r2SCAN predicts that the bound H–vacancy pair, with the vacancy on the Al site, in AlNTi2 (P63/mmc) (H at a site neighboring 3 Ti) (remark: rough, from a coarse k-mesh) has a trace of the relaxation volume tensor of 0.0 Å3.

PBEsol predicts that Mn on Ta's site next to a vacancy of Ta in theta-TaN (P-6m2) (in the lowest form on its migration path) (remark: not checked against measurements) has a trace of the relaxation volume tensor of -6.0 Å3, a solute local moment of 3.0 Bohr magnetons and a defect-induced magnetic moment change ΔM of 3.2 Bohr magnetons.

PBEsol predicts that Au on Ti's site in rock-salt TiC (Fm-3m) (remark: not checked against measurements) has a trace of the relaxation volume tensor of 3.3 Å3, a slope of the defect formation energy versus biaxial strain in the (001) plane (tensile positive) of -86 meV/% and a strain derivative of the defect formation energy under uniaxial tension along [100] of -35 meV/%.

r2SCAN gives a Si monovacancy (V_Si) in CaSi2 (R-3m) (6-fold site of 3m symmetry, lowest-energy relaxed geometry located) a point-defect relaxation volume from a 96-site supercell calculation of -8.9 Å3.

r2SCAN gives Hf on the Si site (Hf_Si) in HfSi (Pnma) a point-defect relaxation volume from a 96-site supercell calculation of 13.7 Å3 and a Bader charge on the Hf antisite of 0.17 e.

r2SCAN predicts that an Al interstitial defect (Al_i) in diamond cubic Si (Fd-3m) (ground-state configuration in each charge state) has a defect relaxation volume in charge state +2 at EF = E_VBM of 12.2 Å3, a V_rel (q = +2, EF = CBM) of 6.5 Å3, a dΔE_f/dε for (001) in-plane biaxial strain (positive in tension), q = +2, εF = 0 at the VBM of -93 meV/% and a slope of defect formation energy vs. tensile strain, uniaxial stress along [110], charge +2, Fermi level at the valence band edge of -44 meV/%.

r2SCAN gives a Be interstitial defect (Be_i) in alpha-quartz O2Si (at the lowest point of the migration energy curve) (remark: not checked against measurements) a defect relaxation volume in charge state +2 at EF = E_VBM of -2.0 Å3 and a V_rel (q = +2, EF = CBM) of 27.8 Å3.

HSE06 predicts that La on Zr's site in monoclinic ZrO2 (P21/c) (in its lowest form at each charge) (remark: not checked against measurements) has a defect relaxation volume in charge state -1 at EF = E_VBM of 13.8 Å3, a V_rel (q = -1, EF = CBM) of 14.3 Å3, a dΔE_f/dε for (001) in-plane biaxial strain (positive in tension), q = -1, εF = 0 at the VBM of -272 meV/% and a slope of defect formation energy vs. tensile strain, uniaxial stress along [100], charge -1, Fermi level at the valence band edge of -108 meV/%.

PBEsol gives vanadium (V, which isn't a vacancy) on Co's site in fluorite-type CoSi2 (Fm-3m) (remark: not checked against measurements) a trace of the relaxation volume tensor of 6.9 Å3, a lowest (most negative or least positive) strain derivative of the formation energy among defect orientations, (001) biaxial tension of -267 meV/%, a maximum dE_f/dε over defect orientations for biaxial tensile strain in the (001) plane of 36 meV/%, a strain derivative of the defect formation energy for uniaxial stress along [100] (tensile strain positive), minimum over defect orientations of -83 meV/% and a strain derivative of the defect formation energy for uniaxial stress along [100] (tensile strain positive), maximum over defect orientations of 105 meV/%.

r2SCAN predicts that N_i diffusion in Al2Cu (I4/mcm) (top of the minimum-energy path for diffusion along [001], 5 Al in the first coordination shell of N) (remark: rough, from a coarse k-mesh) has a trace of the relaxation volume tensor of 7.6 Å3.

r2SCAN gives a lattice vacancy (V_Al) in face-centered cubic Al (remark: the same calculation in PBEsol missed its lab check) a trace of the relaxation volume tensor of -4.0 Å3, a slope of the defect formation energy versus biaxial strain in the (111) plane (tensile positive) of 27 meV/% and a strain derivative of the defect formation energy under uniaxial tension along [100] of 8 meV/%.

r2SCAN predicts that interstitial F in alpha-Al2O3 (R-3c) (in the lowest form on its migration path) (remark: a rival form or path lies close; not checked against measurements) has a defect relaxation volume in charge state +1 at EF = E_VBM of 12.2 Å3 and a V_rel (q = +1, EF = CBM) of 20.2 Å3.